| formula | space group | case | functional | remark | result |
|---|---|---|---|---|---|
| RuO4/Mo(110), clean surface | - | coverage 0.89 per nm², intact | RPA@PBEsol//r²SCAN+rVV10 | not checked against measurements; partly dissociated, with a bond stretched by over 18%; at best metastable, as a reacted form is lower in r2SCAN+rVV10 | Ead (negative values indicate attraction to the surface) -8.04 eV |
| interstitial Cu atom in OSG (SiCOH) with two methyl groups per three Si atoms | - | Fermi level at mid-gap | r²SCAN+rVV10 on r²SCAN geometries | not checked against measurements; the glass is a bond-switching model | q of the most stable charge state 1 e |
| reaction Rh(hfac)(CO)2(g) + 1/2 SiH4(g) → Rh(s) + 1/2 SiH3OC(CF3)(CHC(CF3)(O))(g) + 1/2 Hhfac(g) + 2 CO(g) | - | Hhfac: hexafluoroacetylacetone (enol), hfac: hexafluoroacetylacetonate | RPBE//rev-vdW-DF2 | this method missed its lab check, putting depositions too far uphill | electronic energy change of the reaction, ΔE 1.22 eV; reaction free energy ΔG(T = 200 °C, pi = 1 bar for each gas) 0.05 eV; reaction free energy ΔG(T = 300 °C, pi = 1 bar for each gas) -0.19 eV; reaction free energy ΔG(T = 400 °C, pi = 1 bar for each gas) -0.41 eV |
| reaction TaNBr* → TaN* + Br* on N-terminated ε-TaN(10-11) | - | - | rev-vdW-DF2 | this method puts whole depositions too far uphill | ΔE of reaction with adsorbates at infinite separation 0.06 eV |
| bare Si(100), with buckled dimers (p(2×2)) | - | one impact of a neutral 12 eV H atom, incident along the normal, aimed at a point 0.1 Å from the middle of the widest gap between the top atoms, on a line that passes 2.00 Å from Si 1.4 Å below the top and 0.10 Å from Si 2.7 Å below the top, slab at 0 K | r²SCAN molecular dynamics | not checked against measurements; one trajectory, not a mean | no. of slab bonds still broken at the end 0.00 |
| SrTiO3 with the perovskite structure | - | (110) film at +1% biaxial strain, space group Cc, pseudocubic axes a ≤ b | r²SCAN+rVV10 | this method missed its lab check; the cell is polar, so this may be a frozen ferroelectric's response; its symmetry isn't settled; r2SCAN+rVV10 missed a lab check of how strain shifts anatase's soft mode; omits the quantum motion that keeps real SrTiO3 non-polar | soft TO mode frequency for E ∥ a 40 cm^-1; frequency of the b-polarised soft phonon 40 cm^-1; soft phonon frequency for polarization along c 27 cm^-1; a-axis soft-mode contribution normalized to the a-axis ionic dielectric constant 0.57; relative contribution of the soft mode to the lattice dielectric constant along b 0.57; soft-mode fraction of the ionic dielectric constant along c 0.21 |
| LaRh3Ga2 | P6/mmm | r2SCAN structure | r²SCAN + Boltzmann transport with a constant relaxation time | this method missed its lab check on Hall coefficients for a constant mean free path; may not be converged; so anisotropic that a polycrystal's value can lie far from the mean | low-field ordinary Hall constant at 295 K for a field applied along the a direction (positive if hole-like) -0.263 ×10⁻¹⁰ m³/C; weak-field ordinary Hall constant at 295 K for a c-axis field (positive if hole-like) 11.1 ×10⁻¹⁰ m³/C; orientationally averaged weak-field ordinary Hall coefficient at 295 K 3.52 ×10⁻¹⁰ m³/C |
| Mo/Ir(111) (single adatom, B step, triangular microfacet) | - | - | transition-state theory on RPBE with r²SCAN+rVV10's prefactor | the same calculation in r2SCAN+rVV10 missed its lab check on barriers | rate constant k(25 °C) per path for hops along the step's lower edge 0.45 s⁻¹; rate constant k(100 °C) per path for hops along the step's lower edge 150 s⁻¹; rate constant k(250 °C) per path for hops along the step's lower edge 110000 s⁻¹; rate constant k(400 °C) per path for hops along the step's lower edge 4.5e+06 s⁻¹ |
| GaN(0001) with OH on three of every four top Ga atoms and H2O on the fourth, with adsorbed HfCl4 | - | coverage 0.95 per nm², intact | r²SCAN+rVV10 | the slab has an unscreened polarization field; the surface is metastable, as it has a lower form; a bond of the surface opens | shortest adsorbate–surface Hf–O distance 2.19 Å; O-H(surf)···Cl hydrogen bond length (shortest, H···Cl) 1.94 Å; largest change in hafnium-chlorine bond length on adsorption 0.342 Å |
| N_O in amorphous In-Ga-Zn-O (In:Ga:Zn = 2:2:1) | - | at an O site originally bonded to Ga at 1.89 Å, In at 2.08 Å, In at 2.09 Å | HSE06 (relaxed in HSE06) | a learned potential made the glass; not checked against measurements, and a related check on crystals missed; the RPA puts such levels lower in energy; one site in one model | charge-state transition level (−1/+1) under the CBM 0.62 eV |
| Si3H8 adsorbed on Ni/Si-terminated NiSi(111) precovered with 1.9 (Cp) per nm² | - | 1.54 nm² cell | r²SCAN+rVV10//rev-vdW-DF2 | the same calculation in rev-vdW-DF2 missed its lab check on clean surfaces; an adsorbed state may be short-lived; the clean surface's cell may differ in width | change in adsorbate binding energy from the clean surface (positive = weakened, negative = strengthened) 0.05 eV |
| gaseous TaH3⁻ | - | anion of: tantalum trihydride | ωB97M-V//ωB97X-D3(BJ) | - | spin multiplicity of the ground state 4 |
| cobalt monosilicide | P213 | palladium replacing silicon (PdSi) | RPBE + defect scattering theory | not checked against measurements; only the initial slope, as a whole at.% may add far less; may not be converged with the cell's size; it's magnetic in only some functionals | residual resistivity per atomic percent in the dilute limit 614 μΩ cm per at.% |
| gaseous Al(C6H15N)Br3 (C6H15N has SMILES CCN(CC)CC) | - | from the crystal with space group Pna21, 4 formula units per primitive cell, an ordered model of a disordered crystal | rev-vdW-DF2 | - | molecular dipole moment 7.33 D; Al-Br bond length (avg.) 2.302 Å; Al-N bond length (avg.) 2.053 Å |
| a-Ta2O5 slab with 4.7 surface OH per nm² | - | reaction MoOF4 → MoOF3* + F*, 1.27 nm² cell | ωB97M-V//r²SCAN+rVV10 | not checked against measurements; one patch of a glass that a learned potential made; the slab has a lower form | adsorbed-product state energy with respect to the isolated reactants -1.30 eV |
| clean W(110) surface | - | reaction MoOF4 → MoOF3* + F*, 1.13 nm² cell | r²SCAN+rVV10 | this method missed its lab check on barriers; a lower path may exist; other bonds change too | apparent activation energy relative to the separated reactants -4.07 eV |
| clean Ru(0001) surface | - | reaction Hf(OiPr)4 → C12H27HfO4* + H* (by C-H scission; Hf(OiPr)4 = tetraisopropoxohafnium), 1.57 nm² cell | r²SCAN+rVV10 | this method missed its lab check on barriers | ETS − EIS, with the adsorbed state as initial state (IS) 0.70 eV; apparent activation energy relative to the separated reactants -2.80 eV |
| a-Al2O3 slab with 7.2 surface OH per nm² | - | reaction Mo(MeCp)(CO)2(NO) → Mo(MeCp)(CO)(NO)* + CO (Mo(MeCp)(CO)2(NO) = dicarbonyl(methylcyclopentadienyl)(nitrosyl)molybdenum), 1.11 nm² cell | r²SCAN+rVV10 | one patch of a glass that a learned potential made; the slab has a lower form | qB(reacting O, TS) from Bader charge analysis -1.35 e; qB(reacting Mo, TS) from Bader charge analysis 1.71 e; qB(reacting C, TS) from Bader charge analysis 1.05 e |
| the gas-phase dissociation AlMe(hfac)⁺ → AlMe + hfac⁺ (rearranged) | - | hfac: hexafluoroacetylacetonato | ωB97M-V//ωB97X-D3(BJ) | not checked against measurements | dissociation energy at 0 K 8.27 eV |
| ZrPdSb | Pnma | r2SCAN structure, axes b < a < c | HSE06 | - | mean Fermi velocity vF 4.38 ×10⁵ m/s |
| amorphous Si2N2O | - | reaction Si-O + H2O → Si-OH + H-O of one molecule with one Si-O bond, at one 1.63 Å bond picked for a low transition state, with the attacked Si bonded to 3 O and 1 N, and the leaving O to 2 Si at an angle of 122° to the bond | r²SCAN+rVV10 | a learned potential made the glass; the attacked bond doesn't fully break | ZPE of the transition state minus that of the free gas and the empty glass 0.00 eV; ZPVE contribution to the reaction energy ΔEr (w.r.t. the gas-phase reactant and guest-free glass) 0.13 eV |
| ordered Sc0.125Al0.875N | Cm | hafnium replacing aluminum (HfAl), an ordered alloy, on the 2a site with 4 N neighbours at a mean 1.91 Å | HSE06 | a lower state may be missing; a further charge may be stable; this method missed its lab check | highest stable charge q 1 e; lower limit of the stable charge states -1 e |
| S substituting for Cu at the coincidence interface of Al-terminated θ-CuAl2(001) with TiN(001) | - | one solute atom per 0.72 nm², matched at 1:4 surface cells, rotated by 0°, TiN strained by 0.3% and 0.3% | r2SCAN | not checked against measurements; an idealized interface, with no sites tried inside the TiN | segregation energy at the TiN fracture surface relative to substitutional solute in bulk CuAl2 (negative if favourable) -0.97 eV |
| double-layer MoSSe with AbA BcB stacking order and S-terminated outer surfaces (planes S, Mo, Se, Se, Mo, S) | - | sites lettered from the bottom, anions in capitals | r²SCAN+rVV10 | not checked against measurements | computed band gap Eg 1.45 eV |
| amorphous In-Ga-Zn oxide (In:Ga:Zn = 3:1:2) | - | Zn atom (neighbours O at 1.94, 2.03 and 2.03 Å; H at 1.65 Å; nearest metal In at 3.06 Å; 1.65 Å from the defect) at interstitial H (charge -1; as H on metal; nearest metals Zn at 1.7 Å, Zn at 1.7 Å, In at 3.0 Å, In at 3.2 Å and Ga at 3.3 Å) | LAK ΔSCF on r²SCAN geometries | not checked against measurements; a learned potential made the glass; the structure isn't a minimum in HSE06; usually not the lowest form at this charge; includes a lasting rearrangement of the glass; without the cell's charged background, about 0.2 eV higher per unit of positive charge | Zn 2p chemical shift in binding energy, referenced to the average of all Zn sites in the defect-free film 0.04 eV |
| the gas-phase dissociative electron attachment e⁻ + AlH3(CO) → AlH3⁻ + CO | - | - | CCSD(T)//ωB97X-D3(BJ) | not checked against measurements | minimum energy thermochemically required for the reaction at 0 K 0.03 eV |
| Hf_Mo in free-standing monolayer 2H-MoTe2 | - | - | dielectric-dependent range-separated hybrid r²SCAN | - | preferred charge state when the Fermi level lies at the middle of the band gap -1 e; highest accessible stable charge state q 1 e; lower limit of the stable charge-state range -2 e |
| (Sc + Ta)-doped rutile TiO2 (8-f.u. cell, Ti sites substituted with 2 Sc and 2 Ta) | - | lowest arrangement found, stress-free, space group Ima2, the ideal rutile cell's axes a ≤ b | PBEsol | not checked against measurements | cell parameter a 4.672 Å; b-axis lattice constant 4.672 Å; unit-cell dimension c 3.046 Å; volume per formula unit 33.24 Å³; maximum lattice angle deviation from 90° 0.8 ° |
| am-Ga2O3 | - | O vacancy (charge +1; the missing O was bonded to 3 Ga; nearest metals Ga at 1.5 Å, Ga at 1.8 Å, Ga at 2.3 Å, Ga at 3.2 Å and Ga at 3.3 Å) | HSE06 | not checked against measurements; a learned potential made the glass | energy with respect to the mean of the two adjacent charge states (positive means this state is never stable) 1.01 eV |
| amorphous InGaZnO4 quenched at 270 K/ps | - | O atom (bonded to 2 In, 1 Ga and 1 Zn; to 2 In and 1 Zn without the defect; 3.88 Å from the defect) at an O vacancy (charge 0; the missing O was bonded to 2 In and 1 Zn; nearest metals Zn at 1.7 Å, In at 1.9 Å, In at 2.4 Å, Zn at 2.9 Å and Zn at 3.1 Å) | r2SCAN | not checked against measurements; a learned potential made the glass; with the core hole its sign may differ | initial-state oxygen 1s core-electron binding energy minus its mean value in the film without defects 0.42 eV; initial-state O 1s core-level binding energy shift relative to the same atom in the defect-free structure 0.55 eV |
| monoclinic hafnia | P21/c | rhenium replacing hafnium (ReHf), net spin 3 μB at charge -2 and 2 μB at charge -3, in a metastable form at charge -3 | HISS + one-dimensional multiphonon theory with HSE06 coupling | one charge is never the lowest (negative U); the spin is unsure; depends on where the coupling is taken; such values missed their lab check badly, and real capture can be far faster | direct multiphonon electron capture cross-section at 300 K, charge state -2 6.4e-22 cm² |
| a-TiO2 slab with 4.1 surface OH per nm² | - | reaction O-H* + MoCl5 → O-MoCl4* + HCl at a full inhibitor layer of acetic acid (bound by AcOH + OH* → C2H3O2* + H2O; 4.1 per nm²), less one molecule per cell,, 1.46 nm² cell, gas at 10 Pa | transition-state theory on rev-vdW-DF2//r²SCAN+rVV10 | not checked against measurements; from a constrained structure, not a true saddle; one patch of a glass that a learned potential made; with estimated vibrations | log10(r_net / s⁻¹) per site at 250 °C, competing reactions neglected 4.1; log10(r_net / s⁻¹) per site at 400 °C, competing reactions neglected 3.8; log10(r_net / s⁻¹) per site at 550 °C, competing reactions neglected 3.0 |